First-principles data

Sc4Mn7Al (P-3m1), -3% uniaxial strain along [11-20], other dimensions held / PET-OMAD-S (machine-learned potential) / E_strained − E_unstrained: 8.771 meV atom⁻¹ / σ (uniaxial, tension positive): -7.006 GPa
TiO2 (P3221), +2.4% biaxial strain in the (0001) plane, other dimensions held / r²SCAN / E_strained − E_unstrained: 11.91 meV atom⁻¹ / average in-plane stress (tensile positive): 3.950 GPa
BST50 (BaSrTi₂O₆) (P4/mmm, no. 123), uniaxial strain ∥ [100]: -2.4% / r²SCAN / E_strained − E_unstrained: 6.998 meV atom⁻¹ / σ (uniaxial, tension positive): -7.653 GPa
ordered Ta₀.₅Nb₀.₅P (Imm2, no. 44), ε_biax = +1.5% in the (001) plane, all other strains zero / GGA-PBEsol / E_strained − E_unstrained: 10.74 meV atom⁻¹ / average in-plane stress (tensile positive): 7.407 GPa
CuGaSiO4 (Cc), +1% biaxial strain in the (001) plane / r²SCAN / E_strained − E_unstrained: 1.253 meV atom⁻¹ / average in-plane stress (tensile positive): 1.748 GPa
Zr2SeTe3 (P3m1), +1% biaxial strain in the (0001) plane / rev-vdW-DF2 / E_strained − E_unstrained: 1.978 meV atom⁻¹ / average in-plane stress (tensile positive): 1.085 GPa
K₄HgCS (R3m, no. 160), under biaxial strain of -1% in the (0001) plane / GGA-PBE / E_strained − E_unstrained: 0.919 meV atom⁻¹ / average in-plane stress (tensile positive): -0.501 GPa
Sr₂ZrTiO₆ (I4/m, no. 87), under +1.8% shear between [100] and [001] / CHGNet 0.3.0 (machine-learned potential) / E_strained − E_unstrained: 0.748 meV atom⁻¹ / shearing stress: 1.055 GPa
Hf₂WTaO₈ (Cmmm, no. 65), under biaxial strain of -3% in the (001) plane / SevenNet-l3i5 (machine-learned potential) / E_strained − E_unstrained: 24.88 meV atom⁻¹ / average in-plane stress (tensile positive): -10.71 GPa
Co₃Ni₃Cd₂N₂ (Pmmm, no. 47), uniaxially strained by +4.5% along [100], zero transverse strain / PET-OMat-S (machine-learned potential) / E_strained − E_unstrained: 19.15 meV atom⁻¹ / σ (uniaxial, tension positive): 11.27 GPa
In4PAsSb2 (R3m), +1.5% shear strain between [1-100] and [0001] / PET-OMat-S (machine-learned potential) / E_strained − E_unstrained: 0.440 meV atom⁻¹ / shearing stress: 0.283 GPa
Sr2ZrSnO6 (I4/m), -0.8% uniaxial strain along [001] / rigid-ion Morse (force field) / E_strained − E_unstrained: 0.808 meV atom⁻¹ / σ (uniaxial, tension positive): -2.394 GPa
zinc telluride (ZnTe) (F-43m, no. 216), ε_biax = +2.25% in the (001) plane, all other strains zero / MACE-MPA-0 (machine-learned potential) / E_strained − E_unstrained: 8.938 meV atom⁻¹ / average in-plane stress (tensile positive): 2.014 GPa
ilmenite sodium bismuthate, under +5.4% shear between [11-20] and [1-100] / GGA-PBEsol / E_strained − E_unstrained: 5.044 meV atom⁻¹ / shearing stress: 2.049 GPa
PdS2 (Pbca), -1.6% biaxial strain in the (001) plane / PBE+D3(BJ) / E_strained − E_unstrained: 5.013 meV atom⁻¹ / average in-plane stress (tensile positive): -2.777 GPa
LaYCo₄P₄ (C2/m, no. 12), ε_biax = +2% in the (001) plane, all other strains zero / GGA-PBE (remark: doubtful) / E_strained − E_unstrained: 10.28 meV atom⁻¹